compound; space group; system; theory; remark; result
AlPd3Zn2Zr3; Amm2; neutral Pd interstitial, pure-element reservoirs, 27-atom supercell; optB86b-vdW; doubtful: it includes the strain energy of another functional's geometry; defect formation enthalpy ΔH_f 1.15 eV
CoNi7; Fm-3m; neutral Ni vacancy (next to 12 Ni), 32-atom simulation cell; PBEsol+DMFT; -; "largest local d moment surviving at long times in the paramagnet 1.267 Bohr magnetons; maximum instantaneous local moment of a d shell 1.743 Bohr magnetons"
V5Ru6Zn; Cmmm; (010) surface, 12.6 Å film; LDA; -; average DOS within approximately ±0.2 eV of the Fermi level 0.907 states/eV per atom
HfSe3; P21/m; -; rVV10; -; atomic volume 24.4 Å3/atom